We ran GAM on Y₂Pt₂Ga₃ intermetallic (space group C2/m, monoclinic) and found that its formation energy is -0.80 eV/atom.
When γ-YPS is calculated with GGA-PBEsol, the formation energy is -3.34 eV/atom.
We ran RPA@r²SCAN on iridium tin sulfide (IrSnS₄) (space group P2/m, monoclinic) and found that its formation energy is -0.50 eV/atom.
We ran SevenNet-0+D3(BJ) (machine-learned potential) on C₆H₁₈B₃Cl₆N₃Pb₃ (space group R3c, rhombohedral) and found that its formation energy is -0.45 eV/atom.